Simulation summary

Co$_{2}$Fe$_{3}$ [P4/mmm] by r²SCAN → imaginary part of the interband dielectric function at 0.5 eV 30, imaginary part of the interband dielectric function at 0.75 eV 26, imaginary part of the interband dielectric function at 1 eV 19, imaginary part of the interband dielectric function at 1.25 eV 18, imaginary part of the interband dielectric function at 1.5 eV 22, imaginary part of the interband dielectric function at 2 eV 18
FeRh2Pd [R-3m] by HSE06 → calculated bandgap 0.0 eV
Bi$_{2}$PTeY$_{4}$ [P2/m] by r²SCAN+rVV10 → electronic density of states at the Fermi level N(E$_{F}$) 0.27 per eV per atom
CIn$_{2}$Ti$_{6}$ [Fm$\bar{3}$m] by r²SCAN → μ_0M_s 0.42 T, spin polarisation at the Fermi level 2 %
CuPd$_{5}$Y$_{6}$ [Cmmm] by r²SCAN → imaginary part of the interband dielectric function at 3 eV 5.4, imaginary part of the interband dielectric function at 5 eV 10
O$_{5}$ScSr$_{2}$Zn [Cmc2$_{1}$] by r²SCAN → net spin moment 0.1 μB per atom
Cu$_{2}$Se$_{4}$Tl$_{2}$U [C2/m] by r²SCAN+rVV10 → closest Cu–Se contact distance 2.44 Å, closest U–Se contact distance 2.82 Å, closest Tl–Se contact distance 3.26 Å
InLi$_{2}$Mg [Fm$\bar{3}$m] by r²SCAN → L* value 86, CIELAB a* -9, b* -6, C*$_{ab}$ 11